Ca5 La1 Pd6(010) surface (space group Cmmm), sites: 2 | RPA, on RPBE's structures | H adsorption energy (RPA): -0.35 eV | ΔE_ads of CO at the RPA level: -0.44 eV | E_ads(H) − E_ads(CO) (RPA): 0.09 eV